## trigonal Al$_3$AuCa$_3$Ge$_2$ [P31m], neutral Ca vacancy defect ($\mathrm{Vac_{Ca}}$), periodic cell with 27 atoms
hybrid DFT (HSE06) results
D(E) averaged from about 0.4 eV below to about 0.4 eV above E$_F$: 0.230 states/eV per atom

## Mg2IrInO6 [R3], neutral Ir interstitial, 40-atom cell
vdW-DF-cx results
remark: not the ground state
total magnetic moment per cell: 3 μ_B
maximum spin magnetic moment on a single atom: 0.624 μ_B

## tetragonal Au$_3$Pd$_4$Sc [I4/mmm]
DFT-PBEsol results
remark: without LO-TO splitting
top zone-centre optical mode: 216 cm^-1

## triclinic BaLa$_4$N$_4$Se$_4$Sr$_3$ [P1]
DFT (r2SCAN) results
ΔH$_f$: -1.85 eV per atom

## trigonal CrMo$_2$N$_4$V [P3m1], Ta substituting for vanadium ($\mathrm{Ta_{V}}$), sublattice concentration 1/4
DFT-PBEsol results
ΔE$_{sub}$: 0.25 eV

## tetragonal Ge$_4$La$_2$MnZn$_3$ [P$\bar{4}$m2], neutral H interstitial ($\mathrm{H_{i}}$), periodic cell with 30 atoms
HISS results
D(E) averaged from about 0.4 eV below to about 0.4 eV above E$_F$: 0.251 states/eV per atom
spin polarisation of the electronic states near the Fermi level: -29.75 %
total magnetic moment per cell: 11.68 μ_B
maximum spin magnetic moment on a single atom: 4.243 μ_B

## Ta2Nb4As3P3 [C2], Si substituting for P (next to 3 Nb and 3 Ta), 1 in 9
DFT (r2SCAN) results
ΔE$_{sub}$: 1.60 eV

## orthorhombic ordered InSe$_{0.5}$S$_{0.5}$ [Pmn2$_1$], two-dimensional crystal, 1-layer-thick film
HSE06+D3 results
cleaving energy: 0.19 J/m2